decomposition of the CoCl adsorbate to Co and Cl adatoms on silicon-terminated CoSi2(111) by r2SCAN+rVV10//rev-vdW-DF2 (remark: the same calculation in rev-vdW-DF2 missed its lab check) => energy barrier for the surface reaction from the adsorbed initial state 0.17 eV
clean W(110), surface W atom (bonded to 10 W, and to C of the adsorbate; level with the adsorbate-free surface's top heavy atom; one of 2 alike) beside intact adsorbed PhSH, 0.88 nm⁻² coverage by r2SCAN on r2SCAN+rVV10 geometries (remark: at best metastable, as a reacted form is lower) => ground-state Bader charge of W 0.13 e, Q_Bader of W (final state, incl. core-hole charge) -0.46 e, range of initial-state W 4f7/2 core-level shifts among like atoms (max − min) 0.06 eV
gaseous NS, name: nitrogen monosulfide by ωB97M-V//ωB97X-D3(BJ) => AEA 1.25 eV
amorphous SiO2 surface at a coverage of 4.1 OH per nm², P atom (in a molecule with no bond to the surface; bonded to 3 O and C) of intact adsorbed BuPO3H2, 0.69 nm⁻² coverage by r2SCAN ΔSCF on r2SCAN+rVV10 geometries (remark: its lab check passed, but had no case like this; one small patch, and a learned potential made the glass; the surface is metastable, as it has a lower form) => P 2p3/2 BE (vs. E_vac of the adsorbate-free surface, one-point calibration to experiment) 139.42 eV
cubic Ge (Fd-3m, cubic), cleavage through a sheet of interstitial H in the (111) plane, H areal density 3.58 nm⁻², i.e. 1 per 2 in-plane primitive cells, uncharged cell, interlayer spacing 2.46 Å at the cut by DFT (r2SCAN) => maximum atomic moment m_max in the large-separation limit of rigid cleavage 0.26 Bohr magnetons
single ruthenium adatom on ruthenium (0001) with gold on a quarter of the top-layer lattice sites by RPBE (remark: the same calculation in r2SCAN+rVV10 missed its lab check on metal adatoms; the added element's arrangement is assumed) => E_ads (vs. isolated atom, negative = bound) -4.936 eV
hexagonal InN (P63mc, hexagonal), threading edge (a-type) dislocation, Burgers vector b = 1/3⟨11-20⟩, ξ ∥ [0001], glide plane (1-100), most stable core structure found, periodic dipole array, core–core distance 19 Å by DFT (r2SCAN) (remark: not checked against measurements) => minimum indium-nitrogen bond length at the dislocation core 2.09 Å, longest In–N bond length in the core 2.35 Å, In-In bond length at the dislocation core 2.58 Å, N-N bond length at the dislocation core 1.44 Å
clean Cu(111) compared with amorphous SiO2 with an OH density of 4.1 nm⁻², initial uptake of HfCl4 after the inhibitor 3-hexyne (100 Pa; a layer with a one-molecule gap in each cell wherever it stays), precursor gas at 10 Pa by transition-state theory on optB88-vdW//r2SCAN+rVV10 (no better than guessing on published processes) (remark: r2SCAN+rVV10 missed its lab check on sticking probabilities; first steps on ideal surfaces, not a film's selectivity; one patch of a glass that a learned potential made; the limits are for a further step that takes 1 s or no time; the slab has a lower form; this approach missed its lab check on selectivity) => lower bound on the base-10 logarithm of the uptake rate on Cu(111) relative to SiO2 at 150 °C -8.1, lower bound on the base-10 logarithm of the uptake rate on Cu(111) relative to SiO2 at 250 °C -9.6, lower bound on the base-10 logarithm of the uptake rate on Cu(111) relative to SiO2 at 350 °C -10.5, upper limit of log10 of the uptake rate on Cu(111) over that on SiO2 at 150 °C 0.0, upper limit of log10 of the uptake rate on Cu(111) over that on SiO2 at 250 °C 0.0, upper limit of log10 of the uptake rate on Cu(111) over that on SiO2 at 350 °C 0.0
amorphous indium-zinc oxide (2:1 In:Zn), In atom (with a share of the trapped electrons; neighbours O at 2.08, 2.09, 2.24 and 2.29 Å; nearest metal Zn at 2.58 Å; 1.68 Å from the defect) at an O vacancy (charge 0; the missing O was bonded to 3 In and 1 Zn; nearest metals In at 1.7 Å, Zn at 1.8 Å, In at 2.2 Å, In at 3.0 Å and In at 3.3 Å) by DFT (r2SCAN) (remark: a learned potential made the glass; it may ionize in a larger cell) => excess s-electron population in the atomic sphere over that of the same atom in the absence of the defect 0.12
Σ41 (540)[001] symmetric tilt grain boundary in CsCl-type IrAl by DFT (r2SCAN) (remark: a lower structure may exist) => closest Al-Al approach 2.51 Å, closest Al-Ir approach 2.44 Å, closest Ir-Ir approach 2.67 Å
CoCp(CO)2 adsorbed on Co/Si-terminated CoSi(100) by optB88-vdW//rev-vdW-DF2 (remark: the same calculation in rev-vdW-DF2 missed its lab check on binding energies) => harmonic free energy of adsorption at 10 Pa and 200 °C -0.85 eV, harmonic free energy of adsorption at 10 Pa and 300 °C -0.56 eV, harmonic free energy of adsorption at 10 Pa and 400 °C -0.28 eV
reaction Ru(CO)4(N2)(g) + e⁻ → Ru(CO)4⁺(g) + N2(g) + 2e⁻ by PBE0-D3(BJ)//ωB97X-D3(BJ) (remark: not checked against measurements) => 0 K thermochemical threshold energy 7.84 eV
beta-Si3N4, vacancy on the silicon sublattice, charge -1, spin 1/2, about C1 symmetry, nucleus: N with 3 Si at 1.73 to 1.75 Å, 2.85 Å from the atom with the most spin by PBEsol on HSE06 geometries => a_iso(¹⁴N) 2.20 MHz, ¹⁴N dipolar HFCC A_dip (A∥ = A_iso + 2A_dip) 1.56 MHz, quadrupolar coupling constant CQ for nitrogen-14 -1.73 MHz, N↑ − N↓ in the atom's Voronoi cell 0.028 electrons
hydroxylated monoclinic HfO2(-111), with 2.3 terminal OH and 2.3 bridging OH per nm², reaction O-Hf(NEtMe)3* + O3 → O-Hf(NEtMe)2(NMeCHMe-OOOH)* (oxidant's insertion; following O-H* + Hf(NEtMe)4 → O-Hf(NEtMe)3* + HNEtMe; the grafted Hf is bonded to two O of the surface), 1.31 nm² cell by r2SCAN+rVV10 (remark: not checked against measurements; a barrierless path may exist; a higher saddle may lie on the way; a lower path may exist; a spin crossing wasn't calculated; one determinant describes ozone poorly) => activation barrier relative to an intermediate 0.79 eV, ETS relative to separated reactants -1.11 eV, reverse reaction barrier 1.65 eV
surface-bound H2O on silicon-terminated Mo3Si(110) by detailed balance with unit sticking on optB88-vdW//rev-vdW-DF2 (remark: the same calculation in rev-vdW-DF2 missed its lab check on binding energies) => log10 of the rate constant for desorption in s⁻¹ at 200 °C 9.8, log10 of the rate constant for desorption in s⁻¹ at 300 °C 10.8, log10 of the rate constant for desorption in s⁻¹ at 400 °C 11.4
Mg/Ta co-substituted wurtzite AlN with cation-site fractions of 4.17% Mg and 2.08% Ta, σ = 0, single SQS configuration, Al45Mg2TaN48 by r2SCAN+rVV10 => ECN of Al 4.0, d_mean(Al), bond length 1.890 Å, ECN of Mg 4.0, d_mean(Mg), bond length 2.034 Å, ECN of Ta 4.0, d_mean(Ta), bond length 1.940 Å
a shorted capacitor of wurtzite Al0.67Sc0.33N (0001) between Ti-ended TiN(111) electrodes, 8 cation planes thick, ordered alloy with zigzag chains of the rarer cation, rock-salt TiN strained to fit the film, abrupt single-domain model, with 1/3 N removed for each outermost cation at its top interface, at the bottom electrode by RPBE on r2SCAN+rVV10 geometries (remark: the same calculation in r2SCAN+rVV10 missed its lab check; the electrode is strained by up to 5.6%; includes any change in the interface's bonding) => ΔΦB for electrons (P away from electrode − P toward electrode) -1.11 eV
the aqueous cleavage of the Si-N bond of Si(NH2)(OH)2-NHSiH3 (a cluster model of silicon nitride) by acid hydrolysis with H3O⁺, 3 further explicit waters, etchant at 1 mol/L, associative path by PBE0-D3(BJ)/SMD//B3LYP-D4 (remark: this method missed its lab check; in ωB97M-V/SMD it lies below a neighboring minimum, so is no barrier from that side) => Gibbs energy ΔG of transition state 2 (transfer of hydrogen) relative to the infinitely separated reactants at 25 °C -9.2 kJ mol⁻¹
InF3 surface with (01-12) orientation, reaction In(C2H5)* + F* + C2H6(g) → In(C2H5)2* + HF(g) at a top In atom (originally bonded to 6 F), surface unit cell of 1.17 nm² by r2SCAN+rVV10 (remark: not checked against measurements; a state may be metastable) => ligand uptake energy (negative = exothermic) 2.22 eV
wurtzite GaN, osmium incorporated on the gallium sublattice, N↑ − N↓ equivalent to 2 μB at q = +3 and 1 μB at q = +2 by DD-r2SCAN (remark: such values missed their lab check) => relaxation energy in charge state +3, from the equilibrium geometry of charge state +2 0.57 eV, Huang-Rhys parameter for charge state +3, from the relaxed geometry of charge state +2 14, effective phonon frequency ħΩ for charge state +3 in the +3/+2 configuration coordinate diagram 35 meV, relaxation energy in charge state +2, from the equilibrium geometry of charge state +3 0.55 eV, Huang-Rhys parameter for charge state +2, from the relaxed geometry of charge state +3 13, effective phonon frequency ħΩ for charge state +2 in the +3/+2 configuration coordinate diagram 35 meV
bulk solid Ti(NO3)4, molecular solid, space group: P21/c, formula units per primitive cell: 4 by PBE0-D4//rev-vdW-DF2 (remark: the same calculation in rev-vdW-DF2 missed its lab check on differences between like compounds) => static-lattice sublimation energy 67.9 kJ mol⁻¹, Δ_subH at 298 K 62.6 kJ mol⁻¹, dispersion component (D4) of the static energy of sublimation 74.2 kJ mol⁻¹
substitutional hydrogen on an oxygen site, H_O, in amorphous indium gallium zinc oxide (In:Ga:Zn = 1:4:1) by HISS (remark: a learned potential made the glass; not checked against measurements) => σ over sites of the lowest single-hop barrier for metal-bonded H to hydroxyl, charge +1 0.19 eV, σ of the lowest single-hop Em over sites (H transfer from metal to metal, charge +1) 0.83 eV
cleavage of the Si–N bond of the silicon nitride cluster model Si(NH2)3-NHSiH3 by H2SO4 in aqueous solution, associative reaction path, 1 M etchant as a preformed complex, 3 added explicit waters by ωB97M-V/SMD//B3LYP-D4 (remark: this method missed its lab check) => ΔG of the reactant complex vs. separated reactants (25 °C) -37.0 kJ mol⁻¹, ΔG‡(TS1) vs. separated reactants (Si–O formation, 25 °C) -33.8 kJ mol⁻¹, free energy of intermediate 1 (adduct) at 25 °C with respect to the separated reactants -49.4 kJ mol⁻¹, Gibbs free energy change from the separated reactants to the second intermediate, an adduct, at 25 °C -97.4 kJ mol⁻¹, relative Gibbs energy of the third transition state (hydrogen transfer, 25 °C, separated reactants = 0) -96.7 kJ mol⁻¹, Gibbs free energy of the third intermediate (adduct) relative to the separated reactants at 25 °C -102.2 kJ mol⁻¹
Ga on Ge's site in free-standing monolayer GeSe (puckered) by hybrid DFT (HSE06) (remark: such sites, shapes and spins missed their lab check) => total magnetic moment (spin only) in charge state +1 0.0 Bohr magnetons, dNN(Ga–Se), q = +1 2.34 Å, Ga Bader charge, charge state +1 1.06 e, total magnetic moment (spin only) in charge state 0 1 Bohr magnetons, dNN(Ga–Se), q = 0 2.49 Å, Ga Bader charge, charge state 0 0.79 e
neutral Ne atom interacting with a neutral Cu atom in vacuum, lowest electronic state found, head-on collision, vs. center-of-mass energy by scalar-relativistic LDA (remark: not checked against measurements) => minimum interatomic separation R_min in a collision at 1000 eV 0.4119 Å, minimum interatomic separation R_min in a collision at 3000 eV 0.2696 Å
anatase TiO2 (I41/amd, tetragonal), gold incorporated on the titanium sublattice by r2SCAN with HSE06 band edges (remark: a charge may not be stable) => zero-phonon transition energy for hole capture by the q = 0 defect 2.05 eV, relaxation energy for hole capture in charge state 0 0.81 eV, average vibrational quantum for hole capture by a center of charge 0 72 meV, S (Huang–Rhys, lower bound) for h⁺ capture at q = 0 11.3, classical hole capture barrier (q = 0) 0.47 eV, 300 K emission peak width (FWHM) for capture of a VBM hole by the 0 charge state 0.60 eV
CCO(ads) on Ni(111) by rev-vdW-DF2 => sum of net atomic Bader charges over the adsorbate -0.48 e, adsorption-induced work function shift Δφ for a surface area of 0.85 nm² per adsorbate 0.17 eV, harmonic ν_max of the adsorbate 2074 cm^-1
a free-standing (111) film of 4 cation layers cut from cubic P-43m ZrO2, bare, held to its symmetry by LDA on r2SCAN+rVV10 geometries (remark: not checked against measurements; keeps its phase only while its symmetry is held) => surface formation energy (mean of both faces) 1.36 J m-2, energy with respect to the bulk monoclinic (P21/c) phase 545.1 meV per cation, magnitude of the vacuum-level step across the film 0.06 eV
originally bare TiN(100) in which 2.8 N per nm² were replaced by 3 Cl apiece, surface unit cell of 0.71 nm² by r2SCAN+rVV10 (remark: a rebuilt layer, which a real surface needn't reach; from a provisional projection) => arithmetic mean of the Cl-Ti ICOHP over added Cl atoms bonded to 2 Ti -2.75 eV, average covalent bond order ICOBI between Cl and Ti for newly added Cl bonded to 2 Ti 0.46
surface decomposition of NH3* to NH2* + H* on the Si termination of NbSi2(10-12) by rev-vdW-DF2 => r(N···H) of the scissile bond in the transition structure 1.36 Å, TS imaginary mode frequency with a frozen slab (absolute value) 1260 cm^-1, Q_ads^TS (Bader, net) -0.39 e, ZPE correction to the forward barrier -0.18 eV
Ta(NH2)I2(a) + H(a) → Ta(NH2)I(a) + HI(a) on an ε-TaN(10-11) slab terminated by N atoms by rev-vdW-DF2 (remark: this method missed its lab check; a much lower path may exist; no saddle, and the path may rise further) => activation energy along the proposed path, from separately adsorbed reactants 2.91 eV
first activated complex in the rupture of the Si–N bond of Si(OH)3–N(SiH3)2 (a cluster mimicking silicon nitride) by HF2⁻ in aqueous medium, 3 further explicit waters, etchant at 1 mol/L, associative path; at this point: Si-F forms by ωB97M-V/SMD//B3LYP-D4 => Si–N(leaving group) Wiberg bond index 0.71, net atomic charge of the silicon centre from intrinsic atomic orbitals 1.85 e, net atomic charge of the leaving N from IAO population analysis -1.33 e, Wiberg bond order of the Si–F bond being formed 0.23